Calculated properties

4H-silicon carbide (space group P63mc), vanadium-for-Si substitution complexed with a Cl-for-C substitution, 4H polytype, charge -1, spin 3/2, on the hexagonal site of C and the hexagonal site of Si, about Cs symmetry, nucleus: C with 3 Si at 1.83 to 1.84 Å and 1 V at 1.99 Å, 1.99 Å from the atom with the most spin, mean of 3 alike by hybrid DFT (HSE06) -> isotropic HFCC for ¹³C -8.97 MHz, ¹³C anisotropic hyperfine parameter b (A∥ = a + 2b) -0.73 MHz, Voronoi spin population of the atom 0.001 electrons, integrated s spin density inside the atomic PAW sphere -0.005 electrons, net p-electron spin within the atom's projector augmented-wave sphere -0.025 electrons
C (space group Fd-3m), B on C's site next to N on C's site, charge -1, spin 1/2, about Cs symmetry, nucleus: C with 4 C at 1.53 to 1.55 Å, 2.36 Å from the atom with the most spin, mean of 2 alike by PBEsol on HSE06 geometries -> isotropic HFCC for ¹³C 35.0 MHz, ¹³C anisotropic hyperfine parameter b (A∥ = a + 2b) 2.19 MHz, Voronoi spin population of the atom 0.026 electrons